First-principles data

a-InGaZnO4 at a low density of 5.53 g/cm³, Ga atom (bonded to 4 O; 2.92 Å from the defect) at an O vacancy (charge 0; the missing O was bonded to 2 In and 1 Ga; nearest metals Ga at 1.8 Å, In at 1.8 Å, In at 2.7 Å, Ga at 2.9 Å and Zn at 3.3 Å) by r²SCAN (remark: such values missed their lab check; a learned potential made the glass) → gallium-71 quadrupolar coupling C_Q 13.0 MHz, ηQ 0.66